Computed values

Within r2SCAN+rVV10//rev-vdW-DF2, the reaction Mo(CH2CHCHCH2)* + O* → Mo* + CH2CHCH(CH2)O* on Mo(110) (remark: this method puts whole depositions too far uphill) is found to have a reaction energy (each species adsorbed separately) of 2.02 eV.
Within PBEsol, polar orthorhombic (Pca21) HfO2 with Zr on 25% of the cation sites (stress-free, one quasi-random Hf24Zr8O64 cell, single domain, axis 1 the long one and 3 along the polarization as counted from fluorite) (remark: not checked against measurements) is found to have a piezoelectric constant e33 of -1.39 C/m², a piezoelectric constant e31 of -1.53 C/m², a piezoelectric constant e32 of -1.49 C/m², a piezoelectric constant e15 of -0.23 C/m² and a piezoelectric constant e24 of 0.71 C/m².
Si₂H₆/a-SiO₂ with 4.1 surface Si-CH₃ groups per nm² (not dissociated, surface concentration 0.69E14 cm-2) was studied in r2SCAN+rVV10 (remark: not checked against measurements; one small patch, and a learned potential made the glass), where its adsorption energy (negative if bound) equals -0.41 eV.
Within HSE06 (partly with r2SCAN force constants) + T-matrix and Boltzmann transport, a Ga_Al center in alpha-Al₂O₃ (neutral, defect concentration 1 × 10²⁰ cm⁻³) (remark: the same calculation in r2SCAN missed its lab check) is found to have a mean phonon-defect scattering rate from the force-constant change alone (2 THz) of 0.014 ns⁻¹, a mean phonon-defect scattering rate from the force-constant change alone (3 THz) of 0.076 ns⁻¹, a mean phonon-defect scattering rate from the force-constant change alone (4 THz) of 0.28 ns⁻¹, a mean phonon-defect scattering rate from the force-constant change alone (6 THz) of 2.4 ns⁻¹, a mean phonon-defect scattering rate from the force-constant change alone (8 THz) of 11 ns⁻¹ and a mean phonon-defect scattering rate from the force-constant change alone (12 THz) of 18 ns⁻¹.
The reaction [C4H9S]* + HfCl4 → Cl* + [C4H9S]HfCl3 at a full inhibitor layer of butanethiol (bound by BuSH + OH* → C4H9S* + H2O; 5.2 per nm²) on non-crystalline InGaZnO₄ with 6.9 surface OH groups per square nanometer (in-plane cell area 1.16 nm², pressure of the gas 10 Pa) was studied in transition-state theory on HSE06-D3(BJ)//r2SCAN+rVV10 (remark: not checked against measurements; in the adsorbed product the ligand only bridges to the surface; one patch of a glass that a learned potential made; the separated products may be too high; the slab has a lower form; with estimated vibrations), where its Arrhenius activation energy of desorption of the gaseous product (250 °C) equals 1.38 eV and its log10 of the rate constant of desorption of the gaseous product in s⁻¹ (250 °C) equals 8.1.
Within rev-vdW-DF2//r2SCAN+rVV10, the reaction MoCl5 → MoCl4* + Cl* at a full inhibitor layer of hexanethiol (bound by HexSH → C6H13S* + ½ H2; 5.6 per nm²), less one molecule per cell, on bare (100) face of TiN (1.78 nm² supercell) (remark: not checked against measurements; from a constrained structure, not a true saddle; the inhibitors move aside, over an unknown barrier; the top may be a constrained point on the way into the layer) is found to have a transition-state energy (relative to the separated reactants) of -0.31 eV and a shift of the transition-state energy by the inhibitor (inhibited less uninhibited surface, each at its best site) of 4.52 eV.
The reaction SiH2(NEt2)2 → SiH2(NEt2)* + NEt2* (SiH2(NEt2)2 = bis(diethylamino)silane) on W (110), bare (in-plane cell area 1.13 nm², pressure of the gas 10 Pa) was studied in transition-state theory on rev-vdW-DF2//r2SCAN+rVV10 (remark: this method missed its lab check on sticking probabilities; crowded by its periodic images; the product can fall back, so it assumes a further step that takes 1 s; with estimated vibrations), where its log10 of the net rate per site in s⁻¹, ignoring competing reactions (150 °C) equals -2.5, its log10 of the net rate per site in s⁻¹, ignoring competing reactions (250 °C) equals -2.0, its log10 of the net rate per site in s⁻¹, ignoring competing reactions (350 °C) equals -1.7 and its log10 of the net rate per site in s⁻¹, ignoring competing reactions (450 °C) equals -1.4.
Within harmonic transition-state theory on r2SCAN+rVV10//rev-vdW-DF2, the F-transfer step from adsorbed SiF(CH₃)₂ to the Ir(111) surface, SiF(CH₃)₂* → Si(CH₃)₂* + F* (remark: the same calculation in rev-vdW-DF2 missed its lab check on barriers) is found to have a log10 of the forward rate constant in s⁻¹ (200 °C) of -0.5, a log10 of the forward rate constant in s⁻¹ (300 °C) of 1.8, a log10 of the forward rate constant in s⁻¹ (400 °C) of 3.5 and a log10 of the backward rate constant in s⁻¹ (300 °C, per site at unit coverages) of 9.9.
Within RPBE//rev-vdW-DF2, Nb₃Cl₈ (space group P3̄m1) (remark: not checked against measurements; open d shells are described poorly without a U) is found to have a harmonic free energy of formation at 200 °C (from solid Nb and Cl2 gas at 1 bar) of -0.882 eV/atom, a harmonic free energy of formation at 300 °C (from solid Nb and Cl2 gas at 1 bar) of -0.819 eV/atom and a harmonic free energy of formation at 400 °C (from solid Nb and Cl2 gas at 1 bar) of -0.757 eV/atom.
a shorted capacitor of polar (Pca21) Hf0.5Zr0.5O2 (001) between W-ended WN(0001) electrodes (8 cation planes thick, ordered alloy, NiAs-type WN strained to fit the film, abrupt single-domain model, polarization counted from cubic fluorite) was studied in TASK on r2SCAN+rVV10 geometries (remark: not checked against measurements; the electrode is strained by up to 7.2%), where its out-of-plane electric field in the film (negative if it opposes the polarization) equals -0.3 MV/cm.
An O atom (bonded to 2 In and 1 Ga; 3.11 Å from the defect) at interstitial H (charge +1; as a hydroxyl; nearest metals Ga at 2.3 Å, Zn at 2.7 Å, In at 2.7 Å, Ga at 2.9 Å and In at 2.9 Å) in amorphous phase of In-Ga-Zn-O with 1:3:2 cation stoichiometry was studied in HSE06 on r2SCAN geometries (remark: such values missed their lab check; a learned potential made the glass), where its quadrupole coupling C_Q of ¹⁷O equals 6.00 MHz.
The etch step (*Si)2GeF2 + HF(g) → (*Si)GeF3 + *SiH (HF breaking the Ge-Si back bond; once the site has reacted with 1 F2) on Si0.5Ge0.5(100)-(2×1), with one F on each dimer atom (at a site where one Ge atom starts bonded to F at 1.72, F at 1.77, Si at 2.39, Si at 2.40 Å, 1.22 nm² cell) was studied in transition-state theory on rev-vdW-DF2//r2SCAN+rVV10 (remark: r2SCAN+rVV10 missed its lab check on barriers; one random arrangement of the alloy), where its log10 of the rate of crossing the barrier in s⁻¹ (from the gas at 1 Torr, per free site, 25 °C) equals -19.6, its log10 of the rate of crossing the barrier in s⁻¹ (from the gas at 1 Torr, per free site, 250 °C) equals -10.0, its log10 of the rate of crossing the barrier in s⁻¹ (from the gas at 1 Torr, per free site, 600 °C) equals -4.7, its log10 of the rate constant of crossing the barrier in s⁻¹ (from the adsorbed state, 25 °C) equals -16.5, its log10 of the rate constant of crossing the barrier in s⁻¹ (from the adsorbed state, 250 °C) equals -4.0 and its log10 of the rate constant of crossing the barrier in s⁻¹ (from the adsorbed state, 600 °C) equals 2.7.
a free-standing (0001) film of 6 cation layers cut from wurtzite (P63mc) AlN (bare) was studied in r2SCAN+rVV10 (remark: not checked against measurements; it may have no barrier to the lower form; only metastable), where its mean bond length of N bound to 3 cations (at the polarization's negative face) equals 1.82 Å and its mean Bader charge of N bound to 3 cations (at the polarization's negative face) equals -2.05 e.
Within ωB97X-D3(BJ), gaseous PdO2⁻ (doublet, anion of: palladium dioxide) (remark: a ground state's spin is unsure) is found to have a harmonic wavenumber (mode 1 of 4 in ascending order) of 118 cm-1, a harmonic wavenumber (mode 2 of 4 in ascending order) of 151 cm-1, a harmonic wavenumber (mode 3 of 4 in ascending order) of 499 cm-1 and a harmonic wavenumber (mode 4 of 4 in ascending order) of 715 cm-1.
P substituting for Ti at the coincidence interface of C54 TiSi2(001) with Si-terminated 3C-SiC(111) (area per solute 0.59 nm², commensurate at 3:7 surface cells, twist angle of 10.7°, in-plane strains of 1.6% and 1% in SiC, lattice axes labelled a < b < c) was studied in RPBE (remark: the same calculation in r2SCAN missed its lab check; an idealized interface, with no sites tried inside the SiC; the two sides sheared, so it depends on the coverage), where its Rice-Wang change in the work of separation per solute atom (negative if embrittling) (solute on the TiSi2 fracture surface) equals -0.85 eV.
Within DD-PBE0 on r2SCAN+rVV10 geometries, an anatase cell of 8 TiO₂ units with 2 Y and 1 W occupying Ti positions (lowest-energy configuration found, zero stress, space group P1) (remark: not checked against measurements; the anatase cell is partly reconstructed) is found to have a calculated band gap of 4.11 eV.
Within RPBE//rev-vdW-DF2, an adsorbed H atom on Si-terminated tetragonal MoSi₂(112) in the presence of preadsorbed F (14.5 atoms nm⁻²) (surface cell area 1.24 nm²) (remark: the same calculation in rev-vdW-DF2 missed its lab check on clean surfaces; the surface itself rearranges; the layer has a lower arrangement that the search missed; may include a further rebuilding of the surface) is found to have a formation energy (against H2(g)) of -0.08 eV and a change in adsorption energy from the clean surface (positive if weaker) of 0.39 eV.
the reaction SiClF3* → SiF3* + Cl* on Si-terminated CoSi2(111) was studied in optB88-vdW//rev-vdW-DF2 (remark: the same calculation in rev-vdW-DF2 missed its lab check), where its activation barrier from the adsorbed reactant equals 1.03 eV and its energy of the transition state relative to the gas-phase reactant equals 0.69 eV.
Within transition-state theory on optB88-vdW//r2SCAN+rVV10, the reaction HfCp(NMe2)3 → Hf(C5H5)(NMe2)2* + NMe2* (HfCp(NMe2)3 = (cyclopentadienyl)tris(dimethylamido)hafnium) at a full inhibitor layer of 1,3-dimethylimidazol-2-ylidene (bound by IMe → C5H7N2* + ½ H2; 3.8 per nm²) on Ru (0001), bare (in-plane cell area 1.57 nm², pressure of the gas 10 Pa) (remark: not checked against measurements; a surface atom is drawn up, over an unknown barrier; from a constrained structure, not a true saddle; with estimated vibrations) is found to have a log10 of the rate constant of the reaction from the adsorbed state in s⁻¹ (250 °C) of -42.5.
Within RPBE//rev-vdW-DF2, Al(CH₃)₂* + CuI* → Al(CH₃)₂I* + Cu* on θ-CuAl₂(001) (Al termination) is found to have an activation barrier from the separately adsorbed reactants of 0.75 eV.
Within LAK + Landauer transport, Zn on the Ni site at the Σ3 (112)[11̄0] symmetric tilt grain boundary of CsCl-type NiAl (1.24 at/nm² of solute) (remark: the same calculation in r2SCAN missed its lab check on pure metals' clean boundaries; may not be converged) is found to have a specific resistance added to the clean boundary's of 0.020 fΩ m², a specific resistance of 0.326 fΩ m², a mean electron reflection probability of 25.4 % and a Landauer conductance per area of 0.7799 ×10¹⁵ S/m².
a substitutional H on an O site in amorphous gallium zinc oxide (Ga/Zn = 1/5) (averaged over sites) was studied in HSE06 (relaxed in HSE06) (remark: a learned potential made the glass; not checked against measurements; leaves out levels buried in the valence band, so may be too shallow; some of its traps are shallow in r2SCAN, and may ionise in a larger cell), where its filled Kohn-Sham defect level relative to the conduction band minimum (charge -1) equals -0.99 eV.
The reaction H* + H* → H2(g) (recombinative desorption) at neighbouring atoms of two dimers in one row (Ge-H and Ge-H) on H-covered Ge(001)-2×1, strained by −3.0% in its plane (2.41 nm² surface cell) was studied in transition-state theory on r2SCAN+rVV10 (remark: this method missed its lab check on barriers), where its log10 of the rate constant of crossing the barrier in s⁻¹ (300 °C) equals 0.1, its log10 of the rate constant of crossing the barrier in s⁻¹ (400 °C) equals 2.3 and its log10 of the rate constant of crossing the barrier in s⁻¹ (500 °C) equals 3.9.
interstitial chlorine in amorphous indium gallium zinc oxide (In:Ga:Zn = 3:1:1) (site where it relaxes to chloride at q = -1, with Cl–In bonds of 2.66 and 2.77 Å, Fermi level at the CBM, referenced to ½Cl₂) was studied in HISS (remark: a learned potential made the glass; not checked against measurements; one site in one model; includes a lasting rearrangement of the glass), where its formation energy (charge -1) equals -1.42 eV.